## HfZrO4 in Pc, interstitial O next to interstitial O, polar orthorhombic phase, Hf and Zr in alternate (001) planes, charge +2, at a 3-fold site of O, C1 symmetry, local vibrational mode: the 3rd highest of 3, mainly a stretch of O-O
r²SCAN results
remark: its lab check passed, but had no case like this; the structure may be metastable in r2SCAN
harmonic wave-number shift on replacing ¹⁶O by ¹⁸O at a nearby O and at the O with the shortest nearest-neighbour distance of the defect's 3: -22.9 cm⁻¹
Δω_harm (¹⁶O → ¹⁸O, one O at 1.48 Å from the defect O): -22.5 cm⁻¹

## 2H-tungsten diselenide, Ta-N pair (Ta_W–N_Se), 2H polytype, at the measured lattice, charge 0, Cs symmetry, local vibrational mode: the 2nd highest of 4
r²SCAN results
harmonic ¹⁴N → ¹⁵N isotope shift for the defect N atom: -19.0 cm⁻¹

## GaN (gallium nitride), N-P pair (N_i–P_N), charge -1, C1 symmetry, local vibrational mode: the highest of 3 found about its light atoms, shared by the defect's P and N
r²SCAN results
harmonic ¹⁴N → ¹⁵N isotope shift for the defect N atom: -23.7 cm⁻¹

## GaAs (gallium arsenide), H-As pair (H_i–As_Ga), charge +1, C3v symmetry, local vibrational mode: the highest of 2, mainly a stretch of As-H
r²SCAN results
H→D isotope shift of the defect's harmonic vibrational frequency: -608.3 cm⁻¹
H/D wavenumber ratio in the harmonic approximation on deuteration of the defect: 1.406

## zinc-blende InP in F-43m, N on P's site next to a vacancy of P, charge -1, C1 symmetry, local vibrational mode: the 2nd highest of 3
r²SCAN results
harmonic ¹⁴N → ¹⁵N isotope shift for the defect N atom: -14.1 cm⁻¹

## zinc-blende GaSb in F-43m, Ga on Sb's site next to interstitial H, charge -1, Cs but nearly C3v symmetry, local vibrational mode: the highest of 5, an asymmetric Ga-H-Ga stretch
r²SCAN results
remark: rough, as the stretch pulls hard on its neighbours
H→D isotope shift of the defect's harmonic vibrational frequency: -575.8 cm⁻¹
H/D wavenumber ratio in the harmonic approximation on deuteration of the defect: 1.410

## wurtzite ZnO in P63mc, N on O's site next to Si on Zn's site, charge +1, Cs symmetry, local vibrational mode: the 5th highest of 10
r²SCAN results
remark: its lab check passed, but had no case like this; may lie within the host's longitudinal optical band
²⁸Si→³⁰Si isotope shift of the harmonic frequency for the defect's Si atom: -0.5 cm⁻¹

## diamond-cubic Ge in Fd-3m, B on Ge's site next to interstitial O, at the measured lattice, charge -1, C1 but nearly Cs symmetry, local vibrational mode: the 2nd highest of 5, shared by the defect's O and B
r²SCAN results
isotopic shift Δν in the harmonic approximation (¹⁰B relative to ¹¹B at the B atom of the defect): 11.2 cm⁻¹
Δω_harm (¹⁶O → ¹⁸O at the defect O): -15.3 cm⁻¹

## hafnon (hafnium silicate), P-B pair (P_Si–B_Si), charge 0, Cs symmetry, local vibrational mode: the 3rd highest of 6, in a phonon gap
r²SCAN results
remark: its lab check passed, but had no case like this
isotopic shift Δν in the harmonic approximation (¹⁰B relative to ¹¹B at the B atom of the defect): 30.0 cm⁻¹

## 4H-silicon carbide, F-Mg pair (F_i–Mg_Si), 4H polytype, charge +1, C1 but nearly Cs symmetry, local vibrational mode: the highest of 5, mostly of atoms other than the defect's F and Mg, in a phonon gap
r²SCAN results
remark: its lab check passed, but had no case like this; the ground state's spin is unsure
harmonic wavenumber shift on replacing ¹²C with ¹³C at a neighboring site 2.23 Å from the defect Mg atom: -19.1 cm⁻¹

## GaP (gallium phosphide), O replacing P (O_P), charge -1, Cs symmetry, local vibrational mode: the only one
r²SCAN results
Δω_harm (¹⁶O → ¹⁸O at the defect O): -27.6 cm⁻¹